First-principles data

formula; system; method; remark; transition level above valence band of amorphous Al2O3 (+1/0) [eV]; transition level below conduction band of amorphous Al2O3 (+1/0) [eV]; transition level above valence band of amorphous SiO2 (+1/0) [eV]; transition level below conduction band of amorphous SiO2 (+1/0) [eV]
near-interfacial O_i defect in an a-Al₂O₃/a-SiO₂ stack; layer: amorphous SiO₂, distance from interface 2: 0.1 Å, bonded atoms: 1 Al + 1 O (charge +1), 3 Al (charge -2); HSE06 hybrid DFT; "one site in one model; not converged with the cell's size; this method missed its lab check"; 1.48; 3.96; 1.96; 5.51